Calculated properties

| Crystal | System | Functional | Remark | Result |
|---|---|---|---|---|
| amorphous Ga-Zn oxide (Ga:Zn = 2:1) | O atom (neighbours Ga at 1.85 Å (which has 4 O), Zn at 1.87 Å (3 O), Zn at 1.96 Å (4 O); 2.86 Å from the defect) at an O vacancy holding one H (charge +1; as H on metal; the missing O was bonded to 2 Ga and 1 Zn; nearest metals Ga at 2.1 Å, Zn at 2.4 Å, Ga at 2.5 Å, Ga at 2.6 Å and Zn at 3.2 Å) | r²SCAN ΔSCF | not checked against measurements; a learned potential made the glass; without the cell's charged background, about 0.2 eV higher per unit of positive charge | O 1s core-level binding energy shift relative to the O average in the defect-free film 0.05 eV |
| the gas-phase oxygen transfer RhCl(PF3)2 + N2O → RhOCl(PF3)2 + N2 | - | ωB97M-V//ωB97X-D3(BJ) | this method missed its lab check on activation energies; spin-contaminated; a lower saddle may exist; a far lower saddle may exist | activation enthalpy at 298 K relative to the separated reactants on the singlet surface 142.1 kJ mol⁻¹ |
| slab model of the orthorhombic Pca21 ZrO₂ (010) surface (free-standing, 6 cation layers) | polar axis along c, 2×1 supercell, clean surfaces, 2 Y substituting for Zr in the outermost cation layer, 1 O vacancy, both per 54 Å² supercell | r²SCAN+rVV10 | not checked against measurements | mean Δ bond vector, doped vs undoped, in cation layer 1 from the dopant-side face 0.67 Å; mean Δ bond vector, doped vs undoped, in cation layer 2 from the dopant-side face 0.29 Å; mean Δ bond vector, doped vs undoped, in cation layer 3 from the dopant-side face 0.11 Å; mean Δ bond vector, doped vs undoped, in cation layer 4 from the dopant-side face 0.03 Å; mean Δ bond vector, doped vs undoped, in cation layer 5 from the dopant-side face 0.01 Å; mean Δ bond vector, doped vs undoped, in cation layer 6 from the dopant-side face 0.01 Å |
| amorphous indium gallium zinc oxide with an atomic ratio of In:Ga:Zn = 1:3:6 | O atom (bonded to 1 In and 3 Zn; 3.93 Å from the defect) at an O vacancy holding two H (charge 0; as two H on metals; the missing O was bonded to 2 Ga and 1 Zn; nearest metals Ga at 1.8 Å, Ga at 1.9 Å, Zn at 2.5 Å, Ga at 2.6 Å and Zn at 3.2 Å) | LAK on r²SCAN geometries | such values missed their lab check; a learned potential made the glass | ¹⁷O quadrupole coupling constant (C_Q) -2.36 MHz |
| wurtzite zinc(II) oxide | point defect Os_Zn, spin magnetic moments of 2 and 3 μB in charge states +2 and +1, respectively, metastable in charge state +2 | HISS | a lower electronic state was found; the spin is unsure; such values missed their lab check | vertical absorption energy for exciting an electron from the defect at charge +1 to the conduction band 2.31 eV; Eem for hole capture at q = +1 (vertical, if radiative) 1.15 eV |
| OH⁻ attack on the Si-C bond of SiF₃-CH=CH₂ in water, a cluster model of pristine or plasma-treated low-k dielectric | 1 M etchant, 3 more waters treated explicitly, associative channel | DLPNO-CCSD(T)/CBS//B3LYP-D4 plus ωB97M-V/SMD solvation | this method missed its lab check; no saddle was found, so a constrained structure stands in for it; in ωB97M-V/SMD it lies below a neighboring minimum, so is no barrier from that side | ΔG‡(TS1) vs. separated reactants (Si–O formation + H transfer, 25 °C) 34.4 kJ mol⁻¹ |
| Ag at the Cu(111)/α-Al₂O₃(0001) coincidence interface with O-terminated α-Al₂O₃ | solute occupying the most compressed Cu site, one per 0.72 nm², surface cells matched 13:4, rotated by 13.9°, Al₂O₃ strained -4.2% and -4.2% | r2SCAN | not checked against measurements; an idealized interface, with no sites tried inside the Al2O3; the host has moments that may be an artifact | segregation energy from substitutional solution in bulk copper (negative when the solute is bound) 0.48 eV |
| interstitial Fe atom near the interface of a Si₄O₅N₂ layer on Si(001) | 0.2 Å into the Si from interface 2, bonded to 1 N + 4 Si at charge +2, bonded to 1 N + 5 Si at charge -1, Fermi level at the VBM of Si, against bcc Fe | HISS | one site in one model; a hybrid's energy for a metal is a doubtful reference; not checked against measurements | formation energy for a defect charge of +1 0.68 eV; formation energy for a defect charge of 0 2.24 eV |